- hafnium zirconate (Pc), tantalum incorporated on the hafnium sublattice adjacent to gallium incorporated on the hafnium sublattice, polar orthorhombic phase, Hf and Zr in alternate (001) planes, charge -1, spin 1/2, about C1 symmetry, nucleus: Zr with 7 O at 2.03 to 2.29 Å, 3.44 Å from the atom with the most spin: hybrid DFT (HSE06) atomic spin population (Voronoi partitioning) 0.009 electrons, s-orbital spin population in the atom's PAW sphere 0.001 electrons, d-projected spin magnetization within the atom's PAW sphere 0.007 electrons
- bare rutile TiO2(110), ordered monolayer of the amine C10H6F17N (R-NH2 → RNH2*, R = 1H,1H,2H,2H-perfluorodecyl), 2.09 molecules per nm², 2 per cell: r2SCAN+rVV10 on rev-vdW-DF2 geometries (remark: this kind of calculation missed its lab check; sensitive to the slab's thickness; such changes were mostly too negative) work function change upon coating (vacuum level shift, no band bending) -0.76 eV
- the reaction cyclo[C(CH3)N(CH3)SiH2N(CH3)]* → SiH2N(C(CH3)(NCH3))(CH3)* on Ni/Si-terminated NiSi(010) (axes b < a < c): r2SCAN+rVV10//rev-vdW-DF2 (remark: not checked against measurements) reaction energy with each species adsorbed separately -0.17 eV
- wurtzite AlN (P63mc), C on N's site next to O on N's site, charge +1, spin 1/2, about C1 symmetry, nucleus: Al with 3 N at 1.87 to 1.91 Å and 1 C at 1.95 Å, 1.95 Å from the atom with the most spin: hybrid DFT (HSE06) e²qQ/h of ²⁷Al 3.65 MHz, quadrupolar asymmetry parameter η_Q 0.48, atomic spin population (Voronoi partitioning) 0.028 electrons, site-projected net spin of p character (PAW sphere) 0.012 electrons, d-projected spin magnetization within the atom's PAW sphere 0.008 electrons